Calculated properties

According to RPBE//rev-vdW-DF2, the reaction Ni(acac)* + H* → Ni* + Hacac* on Al-terminated NiAl(100) (Hacac: acetylacetone (enol), acac: acetylacetonate) (remark: this method puts whole depositions too far uphill) has a reaction energy at infinite separation of the adsorbed species of 0.30 eV.

At the HSE06 on r2SCAN geometries level, an O atom (bonded to 2 In, 1 Ga and 1 Zn at 1.88 to 2.24 Å) in amorphous phase of In-Ga-Zn-O with 3:2:1 cation stoichiometry (defect-free, quenched sample 3) (remark: such values missed their lab check; a learned potential made the glass) shows an oxygen-17 quadrupolar coupling C_Q of -2.76 MHz.

According to a mean-field microkinetic model on optB88-vdW//rev-vdW-DF2 (worse than guessing on published processes), thermal ALD of ZrAl3 on Al-terminated D023-ZrAl3(110) from ZrCl4, then Al(CH3CH(CH2)CH3)3 (doses: 10 Pa for 2 s then 100 Pa for 10 s, with 5 s purges) (remark: this model missed its lab check; no growth of ZrAl3; that may be false, as this functional puts deposition too far uphill; the co-reactant alone keeps depositing its own metal) has a net Al growth per cycle at 100 °C of 0.22 atoms/nm² and a net Zr growth per cycle at 100 °C of 0.00 atoms/nm².

At the LAK on r2SCAN geometries level, an O atom (bonded to 2 In, 1 Ga and 1 Zn; 3.15 Å from the defect) at interstitial H (charge +1; as a hydroxyl; nearest metals Zn at 2.5 Å, In at 2.8 Å, In at 2.9 Å, In at 2.9 Å and In at 3.0 Å) in amorphous phase of In-Ga-Zn-O with 10:1:1 cation stoichiometry (remark: such values missed their lab check; a learned potential made the glass) shows an oxygen-17 quadrupolar coupling C_Q of -2.22 MHz.

At the rev-vdW-DF2 level, the surface reaction CH3N(CH3)CHC(CH3)O* → N(CH3)2* + CH3C(CH)O* on η2 CuAl(001) (Al/Cu termination, b < c < a setting) shows a TS C···N distance (bond cleavage) of 2.00 angstrom, an abs(ν_imag) at the TS, rigid slab of 377 cm-1, a net adsorbate charge at the transition state from Bader analysis of -1.62 e and a ΔZPE‡ (forward) of -0.11 eV.

According to r²SCAN, an ordered alloy formed by replacing 1 out of every 16 Mo atoms with Ru in molybdenum (Mo) in Im-3m (neutral Mo15Ru cell of symmetry Pm-3m, in tension along [100], other stresses relaxed) has a strain energy at 1% tensile strain of 1.8 meV atom⁻¹, a strain energy at 2.5% tensile strain of 11.1 meV atom⁻¹, a strain energy at 5% tensile strain of 42.1 meV atom⁻¹, a strain energy at 7.5% tensile strain of 88.5 meV atom⁻¹, a strain energy at 10% tensile strain of 145.6 meV atom⁻¹ and a strain energy at 11.2% tensile strain of 176.7 meV atom⁻¹.

According to LAK on r2SCAN geometries, a Ga atom (bonded to 4 O; 3.89 Å from the defect) at an O vacancy (charge 0; the missing O was bonded to 1 Ga and 3 Zn; nearest metals Zn at 1.6 Å, Zn at 1.6 Å, Zn at 1.9 Å, Ga at 2.2 Å and Ga at 3.2 Å) in a-Ga-Zn-O (cation ratio Ga:Zn = 1:1) (remark: such values missed their lab check; a learned potential made the glass) has a ⁷¹Ga QCC (C_Q) of 19.1 MHz.

According to LAK ΔSCF on r2SCAN geometries, an added C atom (bonded to 1 O at 1.36 Å, 1 N at 1.42 Å and 2 Ti at 2.08 to 2.17 Å; 1.0 Å outside the electrode's outer plane) at C on O's site (1.0 Å outside the electrode's outer plane) in a stack of monoclinic HfO2(010) between TiN(001) electrodes with 7.5 more O per nm² (remark: atoms' shifts narrowly missed their lab check; one small model of the interface; includes a wider rearrangement of the stack; atoms move off their sites; the oxide's binding energies are probably too high) has a C 1s BE (vs. EF, calibrated to one measured line) of 284.78 eV.

At the r2SCAN+rVV10 on rescaled r2SCAN geometries level, the bound F–vacancy pair, with the vacancy on the Al site, in Ni2Al3 in P-3m1 (the lowest of the inequivalent Al sites) (remark: not checked against measurements; includes the vacancy's move to another kind of site) shows a log10 of the vacancy-to-host-atom ratio at which half of the fluorine is trapped at 100 °C of -11.2, a log10 of the vacancy-to-host-atom ratio at which half of the fluorine is trapped at 400 °C of -6.5 and a log10 of the vacancy-to-host-atom ratio at which half of the fluorine is trapped at 800 °C of -4.4.

At the r²SCAN level, a Zn atom (bonded to 3 O; to 4 O without the defect; 2.33 Å from the defect) at an O vacancy (charge 0; the missing O was bonded to 1 In and 3 Zn; nearest metals Zn at 1.6 Å, Zn at 2.1 Å, Zn at 2.3 Å, In at 2.6 Å and Zn at 3.3 Å) in amorphous In-Zn oxide (In:Zn = 1:5) (remark: such values missed their lab check; a learned potential made the glass) shows a ⁶⁷Zn quadrupole coupling C_Q (eQV_zz/h) of 52.3 MHz and an asymmetry ηQ of the quadrupole coupling tensor of 0.64.

At the r²SCAN level, Sb incorporated on the Hf sublattice (SbHf) in hafnon (hafnium orthosilicate) (net spin 1 μB at charge 0 and 0 μB at charge -1) (remark: one charge is never the lowest (negative U); this method missed its lab check) shows a transition level ε(0/−) measured from the VBM of 2.46 eV and a transition level ε(0/−) measured down from the CBM of 3.54 eV.

At the RPBE level, Al in fcc Au at the Σ = 11 symmetric tilt boundary, GB plane (113), rotation axis [1-10] (one solute atom per 0.71 nm²) (remark: only its sign in r2SCAN was checked against measurements; a lower, rearranged form isn't counted) shows a Δ(2γ_int) per solute atom in the Rice-Wang model, solute at its most stable site on either fracture surface (negative = embrittling) of -0.11 eV.

According to r2SCAN+rVV10, acetylacetone (enol) adsorbed on fluorinated monoclinic ZrO2(001), with 7.5 bridging F per nm² (coverage 0.93 per nm², intact) has a net QTAIM charge of the adsorbate of 0.09 e and a ΔE_vac on adsorption of -1.37 eV.

At the r²SCAN level, an O atom (bonded to 1 Ga and 2 Zn; 3.31 Å from the defect) at interstitial H (charge +1; as a hydroxyl; nearest metals Ga at 2.3 Å, Zn at 2.4 Å, Zn at 2.4 Å, Ga at 2.7 Å and Zn at 2.7 Å) in amorphous phase of In-Ga-Zn-O with 1:3:2 cation stoichiometry (remark: not checked against measurements; a learned potential made the glass; without the cell's charged background, about 0.2 eV higher per unit of positive charge; with the core hole its sign may differ) shows an initial-state O 1s core-level binding energy shift relative to the O average in the defect-free film of -0.07 eV and an initial-state ΔBE(O 1s) vs. the same atom without the defect of 0.07 eV.

According to HISS, Ni on B's site in cubic BAs in F-43m (net spin 3 μB at charge 0 and 2 μB at charge -1) (remark: such values missed their lab check) has an emission FWHM at 0 K for electron capture in charge state 0 of 0.13 eV and an emission FWHM at 0 K for hole capture in charge state -1 of 0.12 eV.

According to HSE, the Si-Ga pair (SiAl–GaAl) in corundum (aluminum oxide) (in its lowest form at each charge) (remark: not checked against measurements) has a hydrostatic strain-induced shift in formation energy for charge state q = +1 at ΔV/V = -1.5%, with EF at the valence band maximum of 10 meV, a hydrostatic strain-induced shift in formation energy for charge state q = +1 at ΔV/V = +1.5%, with EF at the valence band maximum of -8 meV, a change in defect formation energy at -2% biaxial strain in the (001) plane for charge state +1, with the Fermi level at the VBM of 83 meV, a change in defect formation energy at +2% biaxial strain in the (001) plane for charge state +1, with the Fermi level at the VBM of 140 meV, a ΔE_form (-1% strain, uniaxial stress ∥ [100], q = +1, EF at VBM, most stable orientation) of 10 meV and a ΔE_form (+1% strain, uniaxial stress ∥ [100], q = +1, EF at VBM, most stable orientation) of 21 meV.